We ran hybrid DFT (HSE06) on the point defect Ni_La in hexagonal lanthanum(III) oxide (charge -2, spin 1/2, about C1 symmetry, nucleus: Ni with 3 O at 1.94 to 2.10 Å and 2 La at 3.00 to 3.02 Å, part of the defect and with the most spin) (remark: not checked against measurements) and found that its ⁶¹Ni quadrupole coupling constant is 49.1 MHz and its nuclear quadrupole coupling asymmetry η is 0.24.
When the point defect Ni_Ti in anatase titania (space group I4_1/amd, #141) (charge +1, spin 1/2, about Cs symmetry, nucleus: Ni with 6 O at 1.84 to 1.88 Å, part of the defect, 1.84 Å from the atom with the most spin) is calculated with DD-PBE0 on HSE06 geometries (remark: not checked against measurements; a lower, rearranged state exists), the ⁶¹Ni quadrupole coupling constant is -10.9 MHz.